DFT results

Task: estimate the DFT (r2SCAN) result for K2Ca3Ge8 [C2/m].
Answer: V/N 51.4 Å3/atom

Task: estimate the an independent-particle absorption spectrum (r²SCAN+rVV10, shifted to HSE06's gap) result for Ga2SeS2 [Imm2] (gap: HSE06, wavelength: 589, thickness: 500).
Answer: theoretical optical absorption edge minus bandgap 0.54 eV, refractive index at 589 nm 2.62 and Δn(589 nm) 0.089

Task: estimate the DFT (r2SCAN) result for UCr2Si2C [P4/mmm].
Answer: theoretical band gap Eg 0.00 eV

Q: What does DFT (PBE) give for BaRhPF [P4/nmm]?
A: The net magnetic moment μ is 0.00 μB per atom.

Q: What does DFT (PBE) give for U2TaC3 [P-3m1]?
A: The V/N is 13.5 Å3/atom.

Q: What does r²SCAN+U give for Mn3F8 [P-1]?
A: The theoretical band gap Eg is 1.17 eV.

Task: estimate the DFT (r2SCAN) result for K2HgF6 [Fm-3m].
Answer: V/N 16.5 Å3/atom

Task: estimate the DFT (r2SCAN) result for Li4IrO5 [P-1].
Answer: V/N 8.8 Å3/atom